Computed values

1. Si(100)(2×1) with 0.5 ML NH2 and 0.5 ML H paired on each dimer, with NH2 confined to one side of the row, Cl atom (bonded to Si; one of 2 alike) of intact adsorbed SiHCl3, θ = 0.85 nm⁻²: r2SCAN ΔSCF on r2SCAN+rVV10 geometries (remark: its lab check passed, but had no case like this) chlorine 2p3/2 ionisation energy referred to the adsorbate-free surface's vacuum level after calibration against a single measured line 203.81 eV
2. initially bare Cu(110), then modified (added Cl: 1.4 per nm²), recoil ejection of CuCl from the surface, kick along the outward normal to the group CuCl as a whole with ligands that it shared with its neighbours, which has 7 Cu-Cu and 1 Cl-Cu bonds to the surface and whose Cu lies 1.83 Å below the highest atom, 0.72 nm² cell at 0 K, one trajectory after a recoil of 4.452 eV: r2SCAN molecular dynamics sphere-integrated magnetic moment on the CuCl fragment after 20.61 fs 0.00 μB, sphere-integrated magnetic moment on the CuCl fragment after 37.28 fs 0.00 μB, sphere-integrated magnetic moment on the CuCl fragment after 63.94 fs 0.00 μB, sphere-integrated magnetic moment on the CuCl fragment after 90.71 fs 0.00 μB, sphere-integrated magnetic moment on the CuCl fragment after 130.9 fs 0.00 μB, sphere-integrated magnetic moment on the CuCl fragment after 184.48 fs 0.00 μB
3. aqueous [Al(C6H5O7)(H2O)3], octahedral, singlet, ligand bound by 1 alcohol O and 2 carboxyl O, protonated at carboxyl O; ligand, in any protonation state: citrate: ωB97M-V/SMD//B3LYP-D4 with 12 explicit outer waters total IAO charge on the outer water molecules 0.28 e
4. Cu2O(100) with 5.6 bridging OH per nm² (a model of copper's native oxide), reaction O-H* + Hf(NMe2)4 → O-Hf(NMe2)3* + HNMe2 (Hf(NMe2)4 = tetrakis(dimethylamido)hafnium) at a full inhibitor layer of 3-hexyne (bound by hexyne + H* → C6H11*; 2.8 per nm²), 1.43 nm² cell: r2SCAN+rVV10 partial charge of the reacting O atom at the transition state from Bader analysis -1.20 e, partial charge of the reacting H atom at the transition state from Bader analysis 0.49 e, partial charge of the reacting Hf atom at the transition state from Bader analysis 2.43 e, partial charge of the reacting N atom at the transition state from Bader analysis -1.22 e
5. one Rh atom on substrate-free graphene with a hexagonal six-atom vacancy whose 6 undercoordinated edge atoms are exchanged for O, at the highest point of the minimum-energy path through the sheet: r2SCAN+rVV10 magnitude of z relative to the sheet midplane 1.70 Å, q_Bader(Rh) 0.26 e, μ_Rh (Hirshfeld) 1.17 μB, net magnetic moment (spin) 1 μB, shortest Rh-O distance 2.35 Å, shortest Rh-C distance 2.64 Å
6. amorphous porous organosilicate (SiCOH) with a 2:3 molar ratio of methyl groups to silicon (Si27C18O45H54 structural model), reaction Si-O + HCl → Si-Cl + H-O of one molecule with one Si-O bond, at the bond with the lowest-energy activated complex found: rev-vdW-DF2 on r2SCAN+rVV10 geometries (remark: barely checked against measurements; the glass is a bond-switching model; probably about 0.2 eV too low, to judge by coupled cluster on molecules; a higher saddle may lie on the way) barrier height from the molecule's lowest-energy configuration adjacent to the bond 1.25 eV
7. H2PO4⁻-induced splitting of In(OH)2(H2O)-OIn(OH)2(H2O) (In2O3 model cluster) at its In–O bond under aqueous conditions, 3 extra explicit H2O, [etchant] = 1 M, incoming ligand coordinates to the metal first: ωB97M-V/SMD//B3LYP-D4 (remark: this method missed its lab check; the metal has fewer neighbors than in many solids, so may react far more easily than its film; the metal may hold too few waters; ωB97M-V's barriers on metals are below measured ones; forms with a further bridge, which can be much lower, were left out) gas-phase electronic contribution to the activation free energy at 25 °C 135.2 kJ/mol, continuum solvation contribution to the Gibbs energy of activation at 25 °C -90.8 kJ/mol, zero-point component ΔE_ZPE of the Gibbs activation energy at 25 °C -0.3 kJ/mol, ΔH_therm contribution to ΔG‡(25 °C) -2.8 kJ/mol, entropy correction (-TΔS) to the Gibbs activation energy at 25 °C 5.4 kJ/mol
8. amorphous In-Ga-Zn-O (In:Ga:Zn = 5:1:6), O atom (neighbours Zn at 2.05 Å (which has 4 O), In at 2.30 Å (5 O), In at 2.33 Å (5 O); H at 0.972 Å; 0.97 Å from the defect) at an O vacancy holding two H (charge +1; as one H on metal and a hydroxyl; the missing O was bonded to 2 In and 1 Ga; nearest metals Ga at 1.9 Å, In at 2.4 Å, In at 2.5 Å, Zn at 3.2 Å and Zn at 3.7 Å): LAK on r2SCAN geometries (remark: not checked against measurements; a learned potential made the glass; this form is never the stable one in HSE06) one-third of the trace of the ¹⁷O hyperfine tensor -37.2 MHz, principal ¹⁷O HFCC (smallest in magnitude) -27.9 MHz, ¹⁷O HFC tensor principal value of intermediate magnitude -28.4 MHz, oxygen-17 principal hyperfine parameter A of largest magnitude -55.3 MHz